r²SCAN gives a Ga atom (bonded to 5 O; 3.55 Å from the defect) at interstitial H (charge -1; as H on metal; nearest metals In at 1.8 Å, Zn at 1.9 Å, Zn at 2.1 Å, Zn at 2.3 Å and In at 3.2 Å) in amorphous InGaZnO4 quenched at 3 K/ps (remark: not checked against measurements; a learned potential made the glass; usually not the lowest form at this charge; includes a lasting rearrangement of the glass; without the cell's charged background, about 0.2 eV higher per unit of positive charge; with the core hole its sign may differ) an initial-state Ga 1s core-level binding energy shift relative to the Ga average in the defect-free film of -0.40 eV and a Ga 1s BE shift (initial state only, same atom, defective minus pristine) of -0.01 eV. r²SCAN gives a Ga atom (bonded to 4 O; 2.93 Å from the defect) at an O vacancy holding one H (charge +1; as H on metal; the missing O was bonded to 3 Ga; nearest metals Ga at 1.7 Å, Ga at 2.0 Å, Ga at 2.0 Å, Ga at 2.9 Å and Ga at 3.1 Å) in glassy Ga2O3 (remark: not checked against measurements; a learned potential made the glass; without the cell's charged background, about 0.2 eV higher per unit of positive charge; with the core hole its sign may differ) an initial-state Ga 1s core-level binding energy shift relative to the Ga average in the defect-free film of 1.00 eV and a Ga 1s BE shift (initial state only, same atom, defective minus pristine) of 0.34 eV. r²SCAN gives a Ga atom (bonded to 4 O; 3.07 Å from the defect) at an O vacancy holding two H (charge +2; as one H on metal and a hydroxyl; the missing O was bonded to 1 Ga and 3 Zn; nearest metals Ga at 1.7 Å, Zn at 2.1 Å, Zn at 2.2 Å, Zn at 2.7 Å and Ga at 3.0 Å) in amorphous oxide with a metal composition of In:Ga:Zn = 1:3:2 (remark: not checked against measurements; a learned potential made the glass; includes a lasting rearrangement of the glass; without the cell's charged background, about 0.2 eV higher per unit of positive charge; with the core hole its sign may differ) an initial-state Ga 1s core-level binding energy shift relative to the Ga average in the defect-free film of -0.12 eV and a Ga 1s BE shift (initial state only, same atom, defective minus pristine) of 0.09 eV. r²SCAN predicts that a Ga atom (bonded to 5 O; 2.35 Å from the defect) at interstitial H (charge +1; as a hydroxyl; nearest metals Ga at 2.3 Å, Zn at 2.3 Å, Ga at 2.4 Å, Ga at 2.6 Å and Zn at 2.8 Å) in amorphous Ga-Zn oxide (Ga:Zn = 1:1) (remark: not checked against measurements; a learned potential made the glass; without the cell's charged background, about 0.2 eV higher per unit of positive charge; with the core hole its sign may differ) has an initial-state Ga 1s core-level binding energy shift relative to the Ga average in the defect-free film of 0.11 eV and a Ga 1s BE shift (initial state only, same atom, defective minus pristine) of 0.23 eV. r²SCAN gives a Ga atom (bonded to 4 O; 3.48 Å from the defect) at an O vacancy holding two H (charge 0; as two H on metals; the missing O was bonded to 1 In, 2 Ga and 1 Zn; nearest metals Zn at 1.9 Å, Ga at 2.0 Å, In at 2.2 Å, Ga at 3.0 Å and Ga at 3.2 Å) in amorphous oxide with a metal composition of In:Ga:Zn = 1:2:1 (remark: not checked against measurements; a learned potential made the glass; includes a lasting rearrangement of the glass; with the core hole its sign may differ) an initial-state Ga 1s core-level binding energy shift relative to the Ga average in the defect-free film of -0.05 eV and a Ga 1s BE shift (initial state only, same atom, defective minus pristine) of -0.23 eV. r²SCAN gives a Ga atom (bonded to 5 O; 3.51 Å from the defect) at an O vacancy holding one H (charge -1; as H on metal; the missing O was bonded to 1 In and 2 Ga; nearest metals In at 1.5 Å, Ga at 1.7 Å, Ga at 2.7 Å, Ga at 3.5 Å and In at 3.7 Å) in amorphous In-Ga oxide (In:Ga = 1:1) (remark: not checked against measurements; a learned potential made the glass; metals trap two of the electrons, and in HSE06 such forms are almost never as stable as charge +1; without the cell's charged background, about 0.2 eV higher per unit of positive charge; with the core hole its sign may differ) an initial-state Ga 1s core-level binding energy shift relative to the Ga average in the defect-free film of -0.02 eV and a Ga 1s BE shift (initial state only, same atom, defective minus pristine) of -0.16 eV.